## one adsorbed Nb atom on an Rh(110) substrate
transition-state theory on RPBE with PBEsol's prefactor results
remark: the same calculation in r2SCAN+rVV10 missed its lab check on barriers; the adatom is metastable, as it's lower once it enters or rearranges the surface
per-path rate constant for hopping in the lowest-barrier direction at 25 °C: 7.2e+07 s⁻¹
per-path rate constant for hopping in the lowest-barrier direction at 100 °C: 5.5e+08 s⁻¹
per-path rate constant for hopping in the lowest-barrier direction at 250 °C: 5.5e+09 s⁻¹
per-path rate constant for hopping in the lowest-barrier direction at 400 °C: 2e+10 s⁻¹